The (010) surface of Y3RhNi in P21/m (5.9 Å film) was studied in hybrid DFT (HSE06), where its N(E) within ~0.2 eV of E_F equals 0.474 states/eV per atom. AlC2RuZr4 in P-6m2 was studied in hybrid DFT (HSE06), where its N(E) within ~0.2 eV of E_F equals 0.513 states/eV per atom. The (10-11) surface of Cu7In6 in R-3m (4.4 Å thick) was studied in HSEsol, where its computed bandgap energy equals 0.00 eV. Within DFT (r2SCAN), a neutral vacant In site (VIn) (next to 4 Sb and 2 Te) in In2SbTe in P4/mmm (32-atom simulation cell) is found to have a mean outward relaxation of the nearest neighbours around the defect of 0.101 angstrom and a largest displacement of a host atom of 0.213 angstrom.